{"formula": "Ti5In2Sb(100)", "sg": "I4/mmm, no. 139", "case": "d_slab = 8.3 Å", "xc": "HSE12s", "density of states within about 0.2 eV of the Fermi level [states/eV per atom]": 0.608}